[PW91] TiAl2 [Cmmm], -2.4% uniaxial strain along [100]: calculated VBM–CBM gap = 0.0 eV
[PBEsol] PdNi₇ [No. 10], biaxial ε∥ = +3%, (001) plane: calculated VBM–CBM gap = 0.0 eV